First-principles data

Formula & System & Theory & Remark & Result \\
\hline
polar o-Hf₀.₅Zr₀.₅O₂ with 3.12% of the cations replaced by Mg and 1.56% of the O sites left vacant as compensation & (001) growth plane, -2% biaxial strain, disorder represented by a single quasi-random Zr₁₆Hf₁₅MgO₆₃ supercell & r²SCAN+rVV10 & - & average Born effective charge of Mg 2.25 e; average Born effective charge of Hf 5.21 e; average Born effective charge of Zr 5.31 e; average Born effective charge of O -2.63 e \\
polar o-ZrO₂ with 3.12% of the cations replaced by Mg and 1.56% of the O sites left vacant as compensation & zero pressure, one Zr₃₁MgO₆₃ SQS & r²SCAN+rVV10 & - & average Born effective charge of Mg 2.28 e; average Born effective charge of Zr 5.34 e; average Born effective charge of O -2.66 e \\
O-deficient, Mg-doped monoclinic ZrO₂ (P21/c), 3.12% of cation sites holding Mg and 1.56% of O sites empty for charge neutrality & coherent with the (001) plane of the polar phase at -3% biaxial strain, in its own most stable orientation, one SQS supercell (Zr₃₁MgO₆₃) & r²SCAN+rVV10 & - & average Born effective charge of Mg 2.27 e; average Born effective charge of Zr 5.28 e; average Born effective charge of O -2.63 e \\
tetragonal (P42/nmc) Hf0.5Zr0.5O2 with Mg on 6.25% of the cation sites and compensating vacancies on 3.12% of the O sites & clamped to the polar phase's (001) plane at +2% biaxial strain, in its own lowest orientation, one quasi-random Hf15Zr15Mg2O62 cell & r²SCAN+rVV10 & the tetragonal cell is distorted, and is tetragonal only on average & average Born effective charge of Mg 2.26 e; average Born effective charge of Hf 5.15 e; average Born effective charge of Zr 5.27 e; average Born effective charge of O -2.59 e \\